NaLi2LaBi2 (space group P-3m1); r2SCAN; shear modulus: 29.8 GPa; Young's modulus: 70.3 GPa
ThCl2F2 (space group Cmcm); r2SCAN+rVV10; shear modulus: 20.4 GPa; Young's modulus: 52 GPa
ZnPtC6N6 (space group Fm-3m); r2SCAN+rVV10; shear modulus: 13 GPa; Young's modulus: 36 GPa
cubic perovskite FeSrO3; r2SCAN+U; shear modulus: 102 GPa; Young's modulus: 255 GPa
fcc MoH; r2SCAN; shear modulus: 147 GPa; Young's modulus: 372 GPa
BiSn2Pd (space group P-3m1); r2SCAN; shear modulus: 17 GPa; Young's modulus: 47 GPa
CdTeO3 (space group Pnma); r2SCAN+rVV10; shear modulus: 36.9 GPa; Young's modulus: 97.2 GPa
Pd5Rh4V2Mg (space group P4/mmm); r2SCAN; shear modulus: 99.5 GPa; Young's modulus: 257 GPa